ωB97M-V//ωB97X-D3(BJ) predicts that the gas-phase dissociation SbCl3(thf)⁻ (in loosely held pieces) → SbCl2(thf)⁻ (as loosely held pieces) + Cl (thf: tetrahydrofuran) (remark: not checked against measurements) has a ΔE_diss(0 K) of 3.25 eV.

ωB97M-V//ωB97X-D3(BJ) gives the gas-phase dissociation Mn(OH)(hfac)⁺ → Mn(hfac)⁺ + OH (hfac: hexafluoroacetylacetonato) (remark: not checked against measurements) a ΔE_diss(0 K) of 2.66 eV.

ωB97M-V//ωB97X-D3(BJ) predicts that the gas-phase dissociation Mo(CO)5(PH3)⁻ (in loosely held pieces) → Mo(CO)4(PH3)⁻ + CO (remark: not checked against measurements) has a ΔE_diss(0 K) of 0.69 eV.

ωB97M-V//ωB97X-D3(BJ) predicts that the gas-phase dissociation CoCp(CO)(OH2)⁻ (in loosely held pieces) → Co(CO)(OH2) + Cp⁻ (remark: not checked against measurements; spin-contaminated) has a ΔE_diss(0 K) of 2.22 eV.

ωB97M-V//ωB97X-D3(BJ) gives the gas-phase dissociation CrO2(OH)(OiPr)⁺ → CrO(OH)(OiPr)⁺ + O (remark: not checked against measurements; the double hybrid and the other functionals disagree; the ion is at best metastable) a ΔE_diss(0 K) of 2.82 eV.

ωB97M-V//ωB97X-D3(BJ) gives the gas-phase dissociation P(NH2)(OtBu)2⁻ (in loosely held pieces) → P(OtBu)2⁻ + NH2 (remark: not checked against measurements; the ion is at best metastable) a ΔE_diss(0 K) of 2.75 eV.

ωB97M-V//ωB97X-D3(BJ) predicts that the gas-phase dissociation GaMe2(hmds)⁺ → GaMe(hmds) + CH3⁺ (hmds: bis(trimethylsilyl)amido) (remark: not checked against measurements) has a ΔE_diss(0 K) of 5.31 eV.

ωB97M-V//ωB97X-D3(BJ) gives the gas-phase dissociation SbCl3(SMe2)⁺ (in loosely held pieces) → SbCl2(SMe2) + Cl⁺ (remark: not checked against measurements) a ΔE_diss(0 K) of 8.05 eV.

ωB97M-V//ωB97X-D3(BJ) predicts that the gas-phase fragmentation of ScCl2(NiPr2)⁺ to neutral ScCl2 and a rearranged NiPr2⁺ ion (remark: not checked against measurements) has a ΔE_diss(0 K) of 0.80 eV.

ωB97M-V//ωB97X-D3(BJ) predicts that the gas-phase dissociation MnCp(CO)(CNMe)⁺ → Mn(CO)(CNMe) + Cp⁺ (CNMe: methyl isocyanide) (remark: not checked against measurements; far from the other functionals; a ground state's spin is unsure) has a ΔE_diss(0 K) of 6.49 eV.

ωB97M-V//ωB97X-D3(BJ) gives the gas-phase dissociation MnCp(CO)(SMe2)⁺ → Mn(CO)(SMe2) + Cp⁺ (remark: not checked against measurements; a ground state's spin is unsure; spin-contaminated) a ΔE_diss(0 K) of 6.64 eV.

ωB97M-V//ωB97X-D3(BJ) predicts that the gas-phase dissociation CrO2(NMe2)2⁺ → CrO(NMe2)2 + O⁺ (remark: not checked against measurements; the double hybrid and the other functionals disagree; spin-contaminated) has a ΔE_diss(0 K) of 10.86 eV.